{"compound": "ordered Hf₀.₅Zr₀.₅Sb₀.₅P₀.₅", "space_group": "P6₃mc", "method": "r2SCAN", "electron occupation of the 5d subshell per hafnium atom": 3.2, "centre of gravity of the occupied Hf 5d states with respect to the Fermi energy [eV]": -3.07, "electron occupation of the 4d subshell per zirconium atom": 3.2, "centre of gravity of the occupied Zr 4d states with respect to the Fermi energy [eV]": -2.77, "electron occupation of the 5s subshell per antimony atom": 1.5, "centre of gravity of the occupied Sb 5s states with respect to the Fermi energy [eV]": -9.81}
{"compound": "AgBaErSe₃", "space_group": "Cmcm", "method": "r2SCAN+rVV10", "formation energy per atom [eV atom⁻¹]": -1.81}
{"compound": "Al₅IrNiSr", "space_group": "Imm2", "method": "r2SCAN", "nearest-neighbour bond length d(Ni–Al) [Å]": 2.25, "nearest-neighbour bond length d(Ir–Al) [Å]": 2.37, "nearest-neighbour bond length d(Sr–Ni) [Å]": 3.33}
{"compound": "ordered Rb₀.₅K₀.₅FeBr₄", "space_group": "P1̄", "method": "HSE06", "calculated band gap Eg [eV]": 3.05}
{"compound": "NbCrPt2", "space_group": "P4/mmm", "method": "r2SCAN", "abs(m_spin) on Nb (SOC) [μB]": 0.62, "abs(m_spin) on Cr (SOC) [μB]": 2.69, "total spin mag. moment incl. SO coupling [μB per formula unit]": 2.00}
{"compound": "GeLi₂S₄Zn", "space_group": "Pna2₁", "method": "r2SCAN+SOC", "spin-splitting energy ΔE (VB) [meV]": 0.00, "α (VB spin splitting) [eV Å]": 0.05, "spin splitting ΔCB [meV]": 0.00}
{"compound": "Ca₃Sb₃Sm", "space_group": "Cc", "method": "r2SCAN+rVV10", "mean Bader basin volume V_Bader of Ca [Å^3]": 15.2, "mean Bader basin volume V_Bader of Sm [Å^3]": 21.4, "mean Bader basin volume V_Bader of Sb [Å^3]": 47.3}
{"compound": "Ge₄PdPt", "space_group": "Pnc2", "method": "r2SCAN", "electron occupation of the 4d subshell per palladium atom": 9.2, "centre of gravity of the occupied Pd 4d states with respect to the Fermi energy [eV]": -4.04, "electron occupation of the 5d subshell per platinum atom": 8.9, "centre of gravity of the occupied Pt 5d states with respect to the Fermi energy [eV]": -4.19, "electron occupation of the 4s subshell per germanium atom": 1.5, "centre of gravity of the occupied Ge 4s states with respect to the Fermi energy [eV]": -8.41}
{"compound": "O₈PbRb₂Zr₃", "space_group": "R3m", "method": "r2SCAN", "formation energy per atom [eV atom⁻¹]": -2.88}
{"compound": "Br₇Mn₂Rb₃", "space_group": "I4/mmm", "method": "r2SCAN+U+rVV10", "total magnetic moment per atom [μ_B/atom]": 0.00}
{"compound": "PbSe", "space_group": "P6₃mc", "method": "r2SCAN+rVV10 shifted to the HSE06 gap", "refractive index for 589 nm light polarised normal to the c axis": 4.66, "c-axis refractive index at 589 nm": 5.24, "expt.": "PbSe (Fm-3m): refractive index 4.74 (at 10420 nm); PbSe (NaCl-type, Fm-3m): refractive index 4.54 (at 6000 nm)"}
{"compound": "OSc", "space_group": "P6₃/mmc", "method": "r2SCAN", "electronic DOS at the Fermi energy [per eV per atom]": 0.30}